Compound & Symmetry & System & Theory & Remark & Result \\
\hline
Au3TiMg2 & No. 123 & (110)-oriented surface, slab thickness = 4.5 Å & DFT-HSE06 & doubtful: it includes the strain energy of another functional's geometry & E_surf 1.06 J/m² \\
ZnPtMg & No. 216 & - & DFT-HSE06 & - & computed E_g 0.00 eV \\
SnHgSe & No. 67 & neutral missing Sn atom, 24-atom cell, chemical potentials of the pure elements & DFT-HSE06 & doubtful: it includes the strain energy of another functional's geometry & formation energy 0.76 eV \\
Sn2Ti6O & No. 164 & (0001)-oriented surface, slab thickness = 4.7 Å & DFT-HSE06 & - & density of electronic states g(E) within roughly 0.2 eV on either side of the Fermi level 0.682 states/eV per atom \\
Ti2LaO6 & No. 121 & - & MACE-MPA-0 (machine-learned potential) & - & average volume per atom 13.1 A^3/atom \\
ilmenite-type ZnGeO3 & - & Zn-site Au, 1/8 substitution & MACE-MPA-0+D3(BJ) (machine-learned potential) & - & ΔE_sub 4.84 eV \\
Zr2Ni2Au & P4/mbm & (100) surface, 10.4 Å film & vdW-DF-cx & - & density of electronic states g(E) within roughly 0.2 eV on either side of the Fermi level 0.724 states/eV per atom \\
CuMnBiSe3 & P21/m & (010) surface, 7.8 Å film & r²SCAN+rVV10 & not the ground state; doubtful: it includes the strain energy of another functional's geometry & E_surf 0.38 J/m² \\
IrSbTe & No. 29 & - & DFT-PBEsol & - & electron effective mass 0.61 mₑ \\
Hg2Cd2S2SeTe & No. 38 & - & DFT-r2SCAN & - & formation energy referenced to the Amm2 phases of Cd4S2SeTe and Hg4S2SeTe 4.057 meV atom⁻¹ \\
ZnCu2SiS2Se2 & No. 42 & Si-site Ga, 1/4 substitution & DFT-HSE06 & doubtful: it includes the strain energy of another functional's geometry & ΔE_sub 0.36 eV \\
Zn7MgS5Se3 & No. 8 & - & r²SCAN+D3(BJ) & - & computed largest energy gap near the Fermi level 2.409 eV; computed HOMO-LUMO gap 2.409 eV \\
Cu4Ti & No. 87 & - & EAM (force field) & - & lowest zone-centre optic mode frequency (negative when imaginary) 137.6 cm⁻¹ \\
NiMnCaP2 & No. 119 & - & DFT (LDA) & - & density of electronic states g(E) within roughly 0.4 eV on either side of the Fermi level 0.664 states/eV per atom \\
bct Sn & I4/mmm & (101) surface, 15.4 Å film & r²SCAN+SOC & - & density of electronic states g(E) within roughly 0.2 eV on either side of the Fermi level 0.557 states/eV per atom \\
Co5Fe2Ti & No. 139 & (100)-oriented surface, slab thickness = 7.7 Å & DFT-r2SCAN & doubtful & average nearest-neighbour interatomic distance 2.415 Å; distance between the top and bottom atomic planes of the slab 6.287 Å; separation of the closest pair of atoms 2.331 Å \\
HfSn2F8 & - & Sn-site Ga in a sheet, 1/8 substitution & DFT-r2SCAN & - & ΔE_sub 1.01 eV \\
Sn4Co & No. 125 & (100)-oriented surface, slab thickness = 12.4 Å & DFT-HSE06 & - & work function 4.17 eV \\
CrTe2I & No. 12 & free-standing 2D crystal, 2 ML & HSE06+D3(BJ) & doubtful & harmonic mean of the directional hole effective masses 1.400 mₑ \\
WVGeSi3 & No. 99 & (110)-oriented surface, slab thickness = 11.3 Å & DFT-PBEsol & - & computed E_g 0.00 eV \\
AuSrF4 & No. 140 & F-site O, 1/16 substitution & DFT-r2SCAN & - & ΔE_sub 2.04 eV \\
scheelite-type HfGeO4 & - & - & DFT-HSE06 & - & ΔE_f -2.68 eV per atom \\
Pt3PdTe3Se5 & No. 146 & - & DFT-r2SCAN & - & average volume per atom 21.6 A^3/atom \\
Au5BiS4 & P-1 & - & DFT (LDA) & - & computed HOMO-LUMO gap 0.000 eV \\
Bi4CaSrBa2Li4 & No. 12 & - & LC-ωPBE & - & incompressibility 35 GPa \\
Sn6Au3Ni2Co & No. 12 & (100)-oriented surface, slab thickness = 6.3 Å & r²SCAN+rVV10 & - & computed E_g 0.00 eV \\
δ′-NbN & - & Nb-site Si, 1/18 substitution & GAM & - & density of electronic states g(E) within roughly 0.4 eV on either side of the Fermi level 0.263 states/eV per atom \\
AlNi2Mg & No. 123 & (110)-oriented surface, slab thickness = 6.1 Å & HSEsol & - & work function 4.40 eV \\
Sc2MgGeO6 & No. 146 & - & DFT-HSE06 & - & computed largest energy gap near the Fermi level 6.299 eV; computed HOMO-LUMO gap 6.299 eV \\
MgSnN2 & Pna21 & (100) surface, 14.8 Å film & DFT (LDA) & doubtful: it includes the strain energy of another functional's geometry & E_surf 1.90 J/m² \\
Ti4C2AsP & No. 187 & (11-20)-oriented surface, slab thickness = 6.3 Å & DFT-HSE06 & doubtful: it includes the strain energy of another functional's geometry & E_surf 2.31 J/m² \\
Ge2Sb4STe7 & No. 6 & free-standing 2D crystal, 1 layer thick & HSE12s+SOC & - & computed E_g 0.39 eV \\